First-principles data

bare Ta(110) slab, surface Ta atom (bonded to 10 Ta, and to Cl of the adsorbate; level with the adsorbate-free surface's top heavy atom; one of 4 alike) beside reacted SiH2Cl2 (split into SiH (on Ta), H (on Ta) and 2 × Cl (on Ta)), 0.81 nm⁻² coverage
functional: r2SCAN+rVV10
remark: other products may be lower
shortest bond length Ta-Ta: 2.78 Å
longest bond length Ta-Ta: 3.41 Å
bond length Ta-Cl (to the adsorbate): 2.54 Å